Simulation summary

amorphous Al2O3 with 7.2 OH sites per square nanometer on which Ru(PhEt)(Et-chd) has chemisorbed by Ru-O bond formation and H transfer from surface O-H to the Et-chd ligand, reaction Ru(PhEt)(Et-chd·H)* + H2 → RuH(PhEt)* + Et-chd·H2, lateral cell area: 1.11 nm² | r2SCAN+rVV10 (remark: not checked against measurements; a higher saddle may lie on the way; a lower path may exist; its electronic state is in doubt; one patch of a glass that a learned potential made; the slab has a lower form) | activation barrier (from the adsorbed state) 1.49 eV | transition-state energy (relative to the separated reactants) 1.39 eV